- triclinic Mn3P4O14 (P-1): r2SCAN+U minimum P–O interatomic distance 1.49 Å, minimum Mn–O interatomic distance 1.86 Å
- TaRu4Ga3 (I4/mmm): r2SCAN meta-GGA ΔH_f -0.5 eV per atom
- SrAlON (Pca21): HSE06 hybrid DFT calculated minimum direct energy gap 3.34 eV, calculated band gap including spin-orbit coupling 3.34 eV
- BiSbO4 (Cmcm): r2SCAN + SOC spin splitting of the valence band 0.00 meV, valence-band spin-splitting coefficient α 0.00 eV Å, spin-orbit-induced spin splitting in the conduction band 0.00 meV, spin-splitting parameter α of the conduction band 0.00 eV Å
- RaLa2FeS5 (I4/mcm): r2SCAN meta-GGA minimum Fe–S interatomic distance 2.28 Å, minimum La–S interatomic distance 2.85 Å, minimum Ra–S interatomic distance 3.41 Å
- monoclinic intermetallic Cu5Al (C2/m): r2SCAN meta-GGA elastic stiffness constant C11 228 GPa, elastic stiffness constant C12 142 GPa, elastic stiffness constant C13 95.8 GPa, elastic stiffness constant C22 181 GPa, elastic stiffness constant C23 140 GPa, elastic stiffness constant C33 228 GPa
- triclinic cobalt tantalum fluoride CoTa2F12 (P-1): r2SCAN+U+rVV10 elastic shear modulus 17.7 GPa, elastic modulus (E) 42.9 GPa, Poisson coefficient 0.21, theoretical density 5.47 g/cc, incompressibility K 24.0 GPa, universal anisotropy index (5G_V/G_R + K_V/K_R − 6) 0.52
- monoclinic potassium calcium protactinium selenide K2CaPaSe4 (P2/m): HSE06 hybrid DFT calculated bandgap energy 2.2 eV